First-principles data

O₄SiTi (P321) by DFT-PBEsol (remark: doubtful) -> lattice parameter a 5.323 Å, c 9.283 Å, ⟨d⟩ from the Ti site to its 4 NNs 1.805 Å
ScNiSb (scandium nickel antimonide) (F4̄3m), at the lattice parameters of LuNiSb by DFT-HSE06 -> magnetic moment per atom 0.00 μB per atom
hexagonal close-packed Re by PW91 -> N(E) within ~0.2 eV of EF 0.820 states/eV per atom
AlB₅In₂N₈ (P3m1), +1% (0001) biaxial strain by DFT-PBE -> V/N 8.9 Å³/atom